Calculated properties

* Pt3MnO6 in Cmmm: HSE06 theoretical least direct gap 1.29 eV, theoretical band gap with spin-orbit coupling 1.21 eV
* Ga7Zn in Fm-3m: r²SCAN mean Bader charge (Zn) 0.11 e, mean Bader charge (Ga) -0.02 e
* Mn2Ti3SnP6O24 in R3: HSE06 theoretical least direct gap 1.62 eV, theoretical band gap with spin-orbit coupling 1.58 eV
* Au6PdHf in C2/m: HSE06 theoretical band gap 0.00 eV
* SnZn8Cu4 in I4/mmm: r²SCAN volume 14.4 Å³/atom
* Mg6Au10Zn in P-31m: r²SCAN resistivity times mean free path along worst axis 13.8 ×10⁻¹⁶ Ω m²
* AuRb2CsO in P4/mmm: HSE06 theoretical least direct gap 0.87 eV, theoretical band gap with spin-orbit coupling 0.67 eV, theoretical least direct gap with spin-orbit coupling 0.81 eV
* SrCu2SiS4 in I222: r²SCAN hole mass (along b) 0.39 m_e, hole mass (along c) 0.59 m_e, hole mass (along a) 0.66 m_e
* GaZnNiSr in R3m: r²SCAN quadrupole coupling size (Ni) 15.3 MHz, highest NQR line (Ni) 7.67 MHz, field gradient Vzz (Zn) 8.84 ×10²¹ V/m², field gradient's asymmetry (Zn) 0.00, quadrupole coupling size (Zn) 26.1 MHz, highest NQR line (Zn) 7.82 MHz
* Ni3Pu in R-3m: r²SCAN nearest neighbours (Ni–Ni) 2.43 Å, nearest neighbours (Pu–Ni) 2.83 Å
* Al4Rh3 in R-3m: r²SCAN reflectance (450 nm) 52 %, reflectance (550 nm) 55 %, reflectance (633 nm) 56 %, reflectance (650 nm) 57 %
* Al2Sr3Si2 in Immm: r²SCAN nearest neighbours (Al–Si) 2.52 Å, nearest neighbours (Sr–Al) 3.32 Å
* Y10Ga3Bi3 in P-62m: r²SCAN magnetisation 0.023 T, spin polarisation at Fermi level -8 %
* Pt5Si in C2/m: r²SCAN elastic constant (C44) 90.4 GPa, elastic constant (C55) 33.5 GPa, elastic constant (C66) 77.6 GPa, elastic constant (C15) 10.3 GPa, elastic constant (C25) -7.8 GPa, elastic constant (C35) 4.0 GPa
* Ga2CuTe3I in Cm: r2SCAN+rVV10 shifted to the HSE06 gap refractive index at long wavelengths 2.86, electronic permittivity 8.17, refractive index at 589 nm 3.30, birefringence at long wavelengths 0.059, birefringence at 589 nm 0.366, onset of direct absorption at 1 per μm 1.69 eV
* Sc7BBr12 in R-3: r2SCAN+rVV10 magnetic moment 0.00 μB/atom